Formula & Space group & System & Functional & Result \\
\hline
Pt₃Ag₂(001) surface & C2/m & film 13.5 angstroms in thickness & GGA-PBEsol & work function 4.5 eV \\
GaAlN₂(100) surface & P4̄m2 & film 7.9 angstroms in thickness & PBE0@PBE & ionization potential 6.9 eV \\